Calculations on oxygen vacancy in amorphous In–Sn–O (In:Sn = 5:1) (EF − E_CBM = 0, Δμ = 0 with respect to ½O₂) with HISS (remark: a learned potential made the glass; not checked against measurements) yield a root-mean-square deviation of the formation energy from its site average, charge +2 of 0.74 eV.
Calculations on interstitial hydrogen in amorphous indium tin zinc oxide (In:Sn:Zn = 1:1:1) (EF − E_CBM = 0, Δμ = 0 with respect to ½H₂) with HISS (remark: a learned potential made the glass; not checked against measurements) yield a root-mean-square deviation of the formation energy from its site average, charge +1 of 0.23 eV and a standard deviation σ of the site-resolved formation energies at charge -1 (hydridic H only at charge -1) of 0.63 eV.